Calculated properties

- additional molybdenum atom in the amorphous TiSi2O6 matrix, Fermi energy at midgap: DD-PBE0 on r2SCAN geometries (remark: not checked against measurements; a learned potential made the glass; a higher charge may be more stable) most stable charge state 3 e
- Si in Fd-3m, interstitial Ge at the 90° Shockley partial, Burgers vector 1/6⟨112⟩, line along ⟨110⟩, glide plane (111), core structure: glide set, with the double-period reconstruction, one defect per 15.4 Å of line: HSE06 on r2SCAN geometries (remark: not checked against measurements) most stable charge state (at the core, Fermi level at mid-gap) 0.00 e, most stable charge state (in the bulk, Fermi level at mid-gap) 2 e, transition level above the bulk valence band (+1/0, at the core) 0.54 eV, transition level above the bulk valence band (0/-1, at the core) 0.79 eV, transition level above the bulk valence band (+2/0, in the bulk) 0.63 eV
- additional Sc atom in porous low-k organosilicate (SiCOH) containing two CH3 groups for every three Si, Fermi energy at midgap: HSE06 on r2SCAN geometries (remark: not checked against measurements; the glass is a bond-switching model; a higher charge may be more stable) most stable charge state 1 e
- additional iridium atom in the amorphous Y2O3 matrix, Fermi energy at midgap: HSE06 on r2SCAN geometries (remark: not checked against measurements; a learned potential made the glass) most stable charge state 1 e
- additional cobalt atom in the amorphous SrTiO3 matrix, Fermi energy at midgap: r²SCAN (remark: not checked against measurements; a learned potential made the glass) most stable charge state 2 e
- aluminum arsenide in F-43m, Mn on Al's site at the Al core of the 30° Shockley partial, Burgers vector 1/6⟨112⟩, line along ⟨110⟩, glide plane (111), core structure: glide set, with its core atoms paired along the line, one defect per 16.1 Å of line: HSE06 on r2SCAN geometries (remark: not checked against measurements) most stable charge state (at the core, Fermi level at mid-gap) 1 e, most stable charge state (in the bulk, Fermi level at mid-gap) -1 e, transition level above the bulk valence band (+1/0, in the bulk) 0.03 eV, transition level above the bulk valence band (0/-1, in the bulk) 0.34 eV
- germanium in Fd-3m, Te on Ge's site at the 30° Shockley partial, Burgers vector 1/6⟨112⟩, line along ⟨110⟩, glide plane (111), core structure: glide set, with its core atoms paired along the line, one defect per 16.1 Å of line: HSE06 on r2SCAN geometries (remark: not checked against measurements; an electronic state is unsure) most stable charge state (at the core, Fermi level at mid-gap) 0.00 e, most stable charge state (in the bulk, Fermi level at mid-gap) 2 e, transition level above the bulk valence band (+2/0, at the core) 0.18 eV, transition level above the bulk valence band (+2/+1, in the bulk) 0.60 eV
- gallium nitride in P63mc, F on N's site at the threading screw (c-type) dislocation, b = [0001], line direction [0001], lowest-energy core found, one defect every 10.4 Å along the line: HSE06 on r2SCAN geometries (remark: not checked against measurements) most stable charge state (at the core, Fermi level at mid-gap) 2 e, most stable charge state (in the bulk, Fermi level at mid-gap) 2 e, transition level above the bulk valence band (+2/0, at the core) 1.68 eV, transition level above the bulk valence band (+2/0, in the bulk) 2.68 eV
- SiC in F-43m, interstitial Li at the Si core of the Lomer edge dislocation, Burgers vector 1/2⟨110⟩, line along ⟨110⟩, glide plane (001), core structure: 5/7 ring, one defect per 12.3 Å of line: HSE06 on r2SCAN geometries (remark: not checked against measurements; the crystal between the cell's cores is strongly sheared) most stable charge state (at the core, Fermi level at mid-gap) 1 e, most stable charge state (in the bulk, Fermi level at mid-gap) 1 e
- C in Fd-3m, Si on C's site at the perfect 60° dislocation, Burgers vector 1/2⟨110⟩, line along ⟨110⟩, glide plane (111), core structure: glide set, with a 5/7 ring and its core atoms paired along the line, one defect per 10.1 Å of line: HSE06 on r2SCAN geometries (remark: not checked against measurements) most stable charge state (at the core, Fermi level at mid-gap) 0.00 e, most stable charge state (in the bulk, Fermi level at mid-gap) 0.00 e, transition level above the bulk valence band (0/-1, at the core) 3.60 eV
- one excess Ta atom in hydrogenated a-SiCN at 39 at.% H, Fermi energy at midgap: r2SCAN+rVV10 on r2SCAN geometries (remark: not checked against measurements; the glass is a bond-switching model; no lower charge was tried) most stable charge state 0.00 e